DFT results

At the r2SCAN level, trigonal In2AlP2Bi [P-3m1, trigonal] shows an average DOS within approximately ±0.2 eV of the Fermi level of 0.332 states/eV per atom. According to r2SCAN, orthorhombic ScGa2AlN4 [Pmm2, orthorhombic] (+3% uniaxial strain along [100]) has a strain energy per atom of 7.925 meV/atom and a uniaxial stress (tension positive) of 7.093 GPa. According to r2SCAN, Al2CS [P-4m2] (remark: without LO-TO splitting) has a highest-frequency Γ mode without LO–TO splitting of 720 cm⁻¹. At the PBEsol level, orthorhombic InGaAlP3 [C222_1, orthorhombic] shows a lowest zone-centre optic mode frequency (negative when imaginary) of 70.65 cm⁻¹, a direction-averaged optical dielectric constant of 9.983, an isotropic average of the lattice thermal conductivity tensor at 300 K of 26.57 W/m·K, a κl,avg (300 K, no isotope scattering) of 26.80 W/m·K and a directionally averaged long-wavelength refractive index of 3.160. At the LDA level, Na3Sr3AsSb2 [P-62m] (remark: without LO-TO splitting) shows a highest-frequency Γ mode without LO–TO splitting of 210 cm⁻¹. According to GFN1-xTB (tight binding), tetragonal Ga4CO4 [I-4, tetragonal] (+1.5% uniaxial strain along [110], other dimensions held) has a strain energy per atom of 1.359 meV/atom and a uniaxial stress (tension positive) of 2.043 GPa. According to rMS-RPBEl, NiPt2Te6 [R-3] has a formation energy of -0.4 eV atom⁻¹. At the PBEsol level, rhombohedral Ag2Ni3In [R-3m, rhombohedral] (remark: doubtful) shows a bulk resistivity at room temperature of 21 μΩ·cm. At the r²SCANh level, orthorhombic In4PAsSb2 [Pmm2, orthorhombic] (at 1.5 GPa) shows a volume of 30 A^3/atom. At the MACE-MPA-0 (machine-learned potential) level, orthorhombic ErWO4 [Cmmm, orthorhombic] shows a G_VRH of 76.01 GPa, a Young's modulus (Voigt–Reuss–Hill average) of 199.3 GPa, a Poisson's ratio νH in the Hill approximation of 0.311, a vL (polycrystal) of 5.673 km/s, a transverse sound velocity vt of the polycrystalline aggregate of 2.972 km/s and a Debye temperature from elastic constants of 417.2 K. At the r2SCAN level, hexagonal VN [P-62m, hexagonal] (on the lattice of TiN) shows a mean distance to the closest neighbouring atom of 1.986 Å and a mean first-shell distance at the V site of 2.083 Å. According to PBEsol, trigonal Sr3SSe2 [P-3m1, trigonal] (+0.5% uniaxial strain along [1-100]) has a strain energy per atom of 0.149 meV/atom and a uniaxial stress (tension positive) of 0.334 GPa.